Computed values

* monoclinic zirconium(IV) oxide, N dopant on an O site, O_3c site, charge state q = -1: GGA-PBEsol shortest N–Zr interatomic distance 2.00 angstrom, bond-stretching force constant k between N and its nearest Zr neighbor 11.0 eV/Å², separation of nitrogen from its 2nd nearest neighbouring zirconium atom 2.02 angstrom, bond-stretching force constant between nitrogen and its 2nd closest zirconium atom 9.2 eV/Å², distance between N and its 3rd closest Zr neighbor 2.09 angstrom, k_stretch(N–Zr) for the 3rd nearest Zr 6.2 eV/Å²